Calculated properties

[r2SCAN+SOC] Ta2Au2C [R-3m]: average DOS within approximately ±0.2 eV of the Fermi level = 0.399 states/eV per atom
[SCAN] Zr5MoSi4 [P4/m]: average DOS within approximately ±0.2 eV of the Fermi level = 0.457 states/eV per atom